formula & symmetry & case & functional & substitution energy [eV] \\
\hline
CrB-type NiB & - & sulfur dopant on a boron site, 1 out of 12 & HSE06 & 2.91 \\
AuPd6Pt & P4/mmm, #123 & nickel dopant on a platinum site, 1 out of 4 & r²SCAN+rVV10 & -0.08 \\
Al5NiTi & P4/mmm, #123 & silver dopant on a nickel site, 1 out of 4 & SevenNet-0 (machine-learned potential) & 1.70 \\
MnTiO4 & P21/c, #14 & nitrogen dopant on an oxygen site (next to 1 Mn and 2 Ti), 1 out of 24 & PBEsol & 4.06 \\